Simulation summary

the gas-phase dissociative electron attachment e⁻ + RhMeCl → RhMe⁻ + Cl was studied in B2GP-PLYP-D3(BJ)//ωB97X-D3(BJ) (remark: not checked against measurements; spin-contaminated), where its thermochemical threshold energy at 0 K equals 2.62 eV. Within LAK, MgNi6Si6 [P6/mmm] (crystal structure from r2SCAN) is found to have a mean Fermi velocity of 5.17 ×10⁵ m/s. Within scalar-relativistic r²SCAN, an isolated system of one neutral chromium atom and one neutral zirconium atom (energetically most favorable electronic state identified) is found to have an energy of the next electron configuration found above the lowest (1.4 Å apart) of 0.20 eV, an energy of the next electron configuration found above the lowest (1.5 Å apart) of 0.34 eV, an energy of the next electron configuration found above the lowest (1.6 Å apart) of 0.76 eV, an energy of the next electron configuration found above the lowest (1.8 Å apart) of 0.07 eV and an energy of the next electron configuration found above the lowest (2 Å apart) of 0.12 eV. O at the Σ11 (332)[1-10] symmetric tilt grain boundary of fcc Cu (A = 1.20 nm² per solute) was studied in GGA-PBEsol (remark: the same calculation in r2SCAN missed its lab check), where its segregation energy from an interstitial site in bulk Cu (negative if bound) (most stable site) equals -1.06 eV.